Calculated properties

DFT (PBEsol) predicts that As on the Si site (next to 4 Si and 8 Ti) in AlTi₄Si₃ [I4/mmm] (8.33% As) has a density of states within about 0.4 eV of the Fermi level of 0.636 states/eV per atom.